First-principles data

At the PBEsol+DMFT level, FePd2Au (R-3m) shows a largest local d moment surviving at long times in the paramagnet of 2.830 Bohr magnetons and a largest instantaneous d-shell magnetic moment of 2.952 Bohr magnetons.
According to r2SCAN meta-GGA, FeIr4Ni4 (I4/mmm) (lattice parameters set to FeCo4Ni4 values) has a density of electronic states g(E) within roughly 0.2 eV on either side of the Fermi level of 0.864 states/eV per atom, a DOS spin polarization near EF of 2.56 % and a highest spin moment of any atom of 2.440 Bohr magnetons.